Simulation summary

r²SCAN run on GeSSe (space group P3m1, #156), P_S center (site 1 of 2), dopant: P, 5.56% finished: density of states within about 0.4 eV of the Fermi level = 0.187 states/eV per atom
PBE run on Zr2CN (space group Pmmm, #47), +3% biaxial epitaxial strain on (100), i.e. {110} referred to the cubic parent cell finished: density of states within about 0.4 eV of the Fermi level = 0.259 states/eV per atom
PBE run on Fe2Co3Ga (space group P4/mmm) finished: density of states within about 0.4 eV of the Fermi level = 0.594 states/eV per atom, spin polarisation near the Fermi level = -36.46 %, largest spin moment on one atom = 2.682 μB
TPSS run on Si2CGe (space group Pmm2, #25), O_C center, 1/8 substitution finished: density of states within about 0.4 eV of the Fermi level = 0.088 states/eV per atom
r²SCAN+rVV10 run on hafnium ditelluride, sheet finished: density of states within about 0.4 eV of the Fermi level = 0.153 states/eV per atom
WC run on titanium disulfide (space group P-3m1, #164) finished: density of states within about 0.4 eV of the Fermi level = 0.225 states/eV per atom
r²SCAN run on hexagonal palladium silicide finished: density of states within about 0.4 eV of the Fermi level = 0.203 states/eV per atom
PBEsol run on SrYTiB2O7 (space group R3, #146) (remark: doubtful) finished: density of states within about 0.4 eV of the Fermi level = 0.246 states/eV per atom, spin polarisation near the Fermi level = 89.74 %
PBEsol run on alpha-Fe2O3 (space group R-3c), P substituting for O, 8.33% P finished: density of states within about 0.4 eV of the Fermi level = 0.759 states/eV per atom, spin polarisation near the Fermi level = -52.49 %, net spin moment of the cell = 12.81 μB, largest spin moment on one atom = 2.656 μB
PBEsol run on BaAlGe (space group P-6m2, #187) finished: density of states within about 0.4 eV of the Fermi level = 0.521 states/eV per atom
PBEsol run on Si5C (space group C2/m, #12), V_Si (q = 0) center (site 4 of 5), 24-atom simulation cell finished: density of states within about 0.4 eV of the Fermi level = 0.206 states/eV per atom
LDA run on Ti5C2N3 (space group C2/m), B substituting for N (site 1 of 2), 16.7% B finished: density of states within about 0.4 eV of the Fermi level = 0.310 states/eV per atom
AM05 run on CsCl-type CoFe (remark: doubtful) finished: density of states within about 0.4 eV of the Fermi level = 0.678 states/eV per atom, spin polarisation near the Fermi level = -57.34 %
PBEsol run on Zn3Ti2Ge3 (space group C2/m) finished: density of states within about 0.4 eV of the Fermi level = 0.397 states/eV per atom
PBE run on Ti5Se4 (space group I4/m, #87), Ti_i (q = 0) center, 27-atom simulation cell finished: density of states within about 0.4 eV of the Fermi level = 0.763 states/eV per atom
RPBE run on NiRhCuAl (space group Pmm2) finished: density of states within about 0.4 eV of the Fermi level = 0.785 states/eV per atom
WC run on Zr2TiN3 (space group Immm, #71) finished: density of states within about 0.4 eV of the Fermi level = 0.387 states/eV per atom
PBE run on TiPtNiAl3 (space group Amm2), Mg substituting for Ti, 16.7% Mg finished: density of states within about 0.4 eV of the Fermi level = 0.513 states/eV per atom
PBEsol run on EuCoPdAl9 (space group P-6m2, #187), Co_Al (q = 0) center (10-fold site), 24-atom simulation cell (remark: doubtful) finished: density of states within about 0.4 eV of the Fermi level = 0.546 states/eV per atom, spin polarisation near the Fermi level = 50.38 %
r²SCAN run on RuCuAl4 (space group R-3m, #166) finished: density of states within about 0.4 eV of the Fermi level = 0.373 states/eV per atom
PBE run on Ti2HfCN2 (space group P-3m1, #164), vanadium-on-Ti substitution, 1/8 substitution finished: density of states within about 0.4 eV of the Fermi level = 0.324 states/eV per atom
LDA run on TaSnSe4 (space group P-3m1, #164), Sn_Se (q = 0) center (next to 3 Ta), 24-atom simulation cell finished: density of states within about 0.4 eV of the Fermi level = 0.416 states/eV per atom
r²SCAN+rVV10 run on pyrite-type palladium diselenide, Sb_Se center, 1/16 substitution finished: density of states within about 0.4 eV of the Fermi level = 0.533 states/eV per atom
r²SCAN run on PdZnAl4 (space group R-3m), neutral Zn-on-Pd antisite, 24-atom cell finished: density of states within about 0.4 eV of the Fermi level = 0.278 states/eV per atom